crystal	system	theory	remark	Bader charge on core-ionised Hf, counting the hole's positive charge [e]
hydroxylated monoclinic HfO2(-111) surface (2.3 terminal OH/nm², 2.3 bridging OH/nm²)	surface Hf atom (bonded to 6 O, and to N of the adsorbate; 1.8 Å below the adsorbate-free surface's top heavy atom; one of 2 alike) beside the adsorbed product of the step O-H* + Sb(NMe2)3 → O-Sb(NMe2)2* + HNMe2, adsorbate coverage of 0.76 per nm²	r2SCAN on r2SCAN+rVV10 geometries	the product may have lower forms; less sure, as electrons probably drifted into a level that the hole pulls down	2.78